DFT results

r²SCAN+rVV10 gives bis(1-dimethylamino-2-propoxo)copper adsorbed on bare TiN(100) (1.78 nm² cell) (remark: the adsorbed molecule has a nearly broken bond) a shortest distance from the molecule's O to the surface's Ti of 1.96 Å, a shortest distance from the molecule's Cu to the surface's N of 1.90 Å, a shortest distance from the molecule's N to the surface's Ti of 2.45 Å, an elongation of the molecule's most stretched Cu-N bond on adsorption of 134 % and a net Bader charge of the adsorbed molecule of -0.70 e.